Calculated properties

| crystal | symmetry | method | remark | result |
|---|---|---|---|---|
| Zr3N | R-3c | MACE-MPA-0 (machine-learned potential) | - | shear modulus (VRH average) 55.64 GPa; Hill Young's modulus EH 146.7 GPa; C11 205.0 GPa; C12 102.5 GPa; C13 91.72 GPa; C33 231.3 GPa |
| TaAu4 | #139 | PET-OMAD-S (machine-learned potential) | - | shear modulus (VRH average) 33.12 GPa; Hill Young's modulus EH 93.35 GPa; C11 203.3 GPa; C12 146.1 GPa; C13 162.1 GPa; C33 196.2 GPa |
| B4AlSb3As2 | #44 | PET-MAD-S 1.6 (machine-learned potential) | - | shear modulus (VRH average) 67.75 GPa; Hill Young's modulus EH 164.1 GPa; maximum phonon frequency at Γ (simulation cell) 635.2 cm⁻¹; polycrystalline Poisson's ratio ν (Hill average) 0.211; calculated Vickers hardness (empirical relation) 10.23 GPa; longitudinal sound velocity vl (polycrystalline) 5.851 km/s |
| ScBiSb2Se6 | #8 | rVV10 | - | shear modulus (VRH average) 20.29 GPa; Hill Young's modulus EH 51.21 GPa; polycrystalline Poisson's ratio ν (Hill average) 0.262 |
| Ti3Nb2Al2C3 | R3m | PET-MAD-S 1.6 (machine-learned potential) | - | shear modulus (VRH average) 124.9 GPa; Hill Young's modulus EH 298.7 GPa; C11 332.5 GPa; C12 79.67 GPa; C13 94.46 GPa; C33 274.9 GPa |
| Fe4Pd5 | I4/mmm | MACE-MPA-0 (machine-learned potential) | - | shear modulus (VRH average) 65.37 GPa; Hill Young's modulus EH 172.9 GPa; C11 270.6 GPa; C12 87.18 GPa; C13 136.7 GPa; C33 201.9 GPa |
| FrLiZnPo2 | #119 | PET-MAD-S 1.6 (machine-learned potential) | - | shear modulus (VRH average) 14.30 GPa; Hill Young's modulus EH 34.82 GPa; C11 46.77 GPa; C12 3.51 GPa; C13 12.53 GPa; C33 34.26 GPa |
| Cu2ZnBr4 | #111 | GFN1-xTB (tight binding) | - | shear modulus (VRH average) 9.01 GPa; Hill Young's modulus EH 23.93 GPa; C11 29.53 GPa; C12 18.40 GPa; C13 19.99 GPa; C33 33.83 GPa |
| Au3Cu2 | I4/mmm | MACE-MPA-0 (machine-learned potential) | - | shear modulus (VRH average) 28.79 GPa; Hill Young's modulus EH 80.50 GPa; C11 164.9 GPa; C12 108.4 GPa; C13 124.0 GPa; C33 142.5 GPa |
| MgVO3 | #63 | PET-OMat-S+D3(BJ) (machine-learned potential) | - | shear modulus (VRH average) 31.31 GPa; Hill Young's modulus EH 85.99 GPa; polycrystalline Poisson's ratio ν (Hill average) 0.373; longitudinal sound velocity vl (polycrystalline) 7.343 km/s; speed of sound (shear waves, polycrystal) 3.301 km/s; Debye temperature (elastic) 457.2 K |
| Cs3RbSc4S8 | #160 | GGA-PBEsol | - | shear modulus (VRH average) 28.86 GPa; Hill Young's modulus EH 72.69 GPa; C11 87.62 GPa; C12 30.89 GPa; C13 26.26 GPa; C33 112.8 GPa |
| PtZnAg7 | #44 | PET-OMat-S (machine-learned potential) | - | shear modulus (VRH average) 26.76 GPa; Hill Young's modulus EH 73.57 GPa; maximum phonon frequency at Γ (simulation cell) 157.0 cm⁻¹; excess enthalpy over a mechanical mixture of I4/mmm PtZn8 and I4/mmm PtAg8 -14.65 meV atom⁻¹; polycrystalline Poisson's ratio ν (Hill average) 0.375; longitudinal sound velocity vl (polycrystalline) 3.496 km/s |
| Zr4Co3NiGe4 | #121 | SevenNet-0 (machine-learned potential) | - | shear modulus (VRH average) 38.06 GPa; Hill Young's modulus EH 105.1 GPa; maximum phonon frequency at Γ (simulation cell) 234.8 cm⁻¹; excess enthalpy over a mechanical mixture of P4/nmm ZrCoGe and P4/nmm ZrNiGe 2.618 meV atom⁻¹; polycrystalline Poisson's ratio ν (Hill average) 0.381; longitudinal sound velocity vl (polycrystalline) 5.044 km/s |
| Cu3AgTiTe4 | #23 | PET-OMat-S (machine-learned potential) | - | shear modulus (VRH average) 21.46 GPa; Hill Young's modulus EH 55.71 GPa; maximum phonon frequency at Γ (simulation cell) 250.3 cm⁻¹; excess enthalpy over a mechanical mixture of I-42m Cu4TiTe4 and I-42m Ag4TiTe4 9.044 meV atom⁻¹; polycrystalline Poisson's ratio ν (Hill average) 0.298; longitudinal sound velocity vl (polycrystalline) 3.457 km/s |
| NaPdTl2F6 | #139 | PET-MAD-S 1.6 (machine-learned potential) | - | shear modulus (VRH average) 22.21 GPa; Hill Young's modulus EH 57.65 GPa; C11 77.67 GPa; C12 43.69 GPa; C13 26.13 GPa; C33 81.91 GPa |
| Ag2SiSTe2 | Cmc21 | PET-MAD-S 1.6 (machine-learned potential) | - | shear modulus (VRH average) 13.00 GPa; Hill Young's modulus EH 35.45 GPa; maximum phonon frequency at Γ (simulation cell) 415.7 cm⁻¹; polycrystalline Poisson's ratio ν (Hill average) 0.363; longitudinal sound velocity vl (polycrystalline) 3.319 km/s; speed of sound (shear waves, polycrystal) 1.538 km/s |
| Al3As2Sb | P63mc | MACE-MPA-0+D3(BJ) (machine-learned potential) | - | shear modulus (VRH average) 31.30 GPa; Hill Young's modulus EH 82.85 GPa; C11 116.8 GPa; C12 57.84 GPa; C13 52.51 GPa; C33 147.7 GPa |
| Zr3TiNi4Ge4 | #215 | HSE | - | shear modulus (VRH average) 91.08 GPa; Hill Young's modulus EH 228.3 GPa; excess enthalpy over a mechanical mixture of F-43m TiNiGe and F-43m ZrNiGe 14.93 meV atom⁻¹; polycrystalline Poisson's ratio ν (Hill average) 0.253; longitudinal sound velocity vl (polycrystalline) 6.164 km/s; speed of sound (shear waves, polycrystal) 3.544 km/s |
| CoAgCu2 | #160 | PET-OMat-S (machine-learned potential) | - | shear modulus (VRH average) 44.72 GPa; Hill Young's modulus EH 120.5 GPa; C11 216.2 GPa; C12 109.0 GPa; C13 81.34 GPa; C33 213.2 GPa |
| Cs2BaCd2Te4 | C2/m | GGA-PBEsol | - | shear modulus (VRH average) 10.21 GPa; Hill Young's modulus EH 25.54 GPa; polycrystalline Poisson's ratio ν (Hill average) 0.251; longitudinal sound velocity vl (polycrystalline) 2.420 km/s; speed of sound (shear waves, polycrystal) 1.396 km/s |
| Fe4Pt4Ni5 | #87 | PET-OMat-S (machine-learned potential) | - | shear modulus (VRH average) 70.61 GPa; Hill Young's modulus EH 188.6 GPa; C11 265.3 GPa; C12 152.2 GPa; C13 162.6 GPa; C33 235.9 GPa |
| Ni6Fe4CoPt | #1 | MACE-MPA-0 (machine-learned potential) | - | shear modulus (VRH average) 78.48 GPa; Hill Young's modulus EH 206.8 GPa; maximum phonon frequency at Γ (simulation cell) 242.6 cm⁻¹; excess enthalpy over a mechanical mixture of Cm Ni3Fe2Co and Cm Ni3Fe2Pt 4.684 meV atom⁻¹; polycrystalline Poisson's ratio ν (Hill average) 0.317; longitudinal sound velocity vl (polycrystalline) 5.488 km/s |
| BaMgS2 | #59 | PET-OMat-S (machine-learned potential) | - | shear modulus (VRH average) 26.10 GPa; Hill Young's modulus EH 66.39 GPa; polycrystalline Poisson's ratio ν (Hill average) 0.272; longitudinal sound velocity vl (polycrystalline) 4.803 km/s; speed of sound (shear waves, polycrystal) 2.688 km/s; Debye temperature (elastic) 300.9 K |
| ZrMn2P2 | I4/mmm | MACE-MPA-0 (machine-learned potential) | doubtful: it relaxed to a cell whose proportions differ from the given one's by over 8% | shear modulus (VRH average) 82.87 GPa; Hill Young's modulus EH 211.7 GPa; C11 255.0 GPa; C12 118.8 GPa; C13 113.3 GPa; C33 227.2 GPa |
| Nb5S4 | #87 | PET-MAD-S 1.6 (machine-learned potential) | - | shear modulus (VRH average) 63.38 GPa; Hill Young's modulus EH 163.4 GPa; C11 181.0 GPa; C12 115.8 GPa; C13 83.23 GPa; C33 236.9 GPa |
| Ca3Ag3AsSb2 | #189 | GGA-PBEsol | - | shear modulus (VRH average) 36.10 GPa; Hill Young's modulus EH 90.64 GPa; C11 107.4 GPa; C12 38.83 GPa; C13 39.66 GPa; C33 105.0 GPa |
| Ba3Al2SnO9 | #164 | MACE-MPA-0 (machine-learned potential) | - | shear modulus (VRH average) 67.34 GPa; Hill Young's modulus EH 172.3 GPa; C11 227.1 GPa; C12 87.32 GPa; C13 77.90 GPa; C33 232.4 GPa |
| AuCu3-type YbPd3 | - | PET-OMat-S (machine-learned potential) | - | shear modulus (VRH average) 57.47 GPa; Hill Young's modulus EH 150.5 GPa; C11 180.3 GPa; C12 107.0 GPa; C44 77.73 GPa; polycrystalline Poisson's ratio ν (Hill average) 0.309 |
| InGa3TeSe3 | Cm | MACE-MPA-0+D3(BJ) (machine-learned potential) | - | shear modulus (VRH average) 18.63 GPa; Hill Young's modulus EH 46.80 GPa; polycrystalline Poisson's ratio ν (Hill average) 0.256 |
| BeZn3HgTe5 | #1 | SevenNet-l3i5 (machine-learned potential) | - | shear modulus (VRH average) 18.96 GPa; Hill Young's modulus EH 49.81 GPa; maximum phonon frequency at Γ (simulation cell) 365.2 cm⁻¹; excess enthalpy over a mechanical mixture of I-4 BeZn4Te5 and I-4 BeHg4Te5 4.268 meV atom⁻¹; polycrystalline Poisson's ratio ν (Hill average) 0.314; longitudinal sound velocity vl (polycrystalline) 3.446 km/s |
| Ba2AgZn3Sb4 | P-4m2 | PET-OMat-S (machine-learned potential) | - | shear modulus (VRH average) 17.19 GPa; Hill Young's modulus EH 45.85 GPa; C11 68.59 GPa; C12 41.45 GPa; C13 30.08 GPa; C33 72.23 GPa |
| Cd5S2SeTe2 | #8 | GGA-PBEsol | - | shear modulus (VRH average) 15.54 GPa; Hill Young's modulus EH 42.24 GPa; polycrystalline Poisson's ratio ν (Hill average) 0.359; longitudinal sound velocity vl (polycrystalline) 3.578 km/s; speed of sound (shear waves, polycrystal) 1.677 km/s |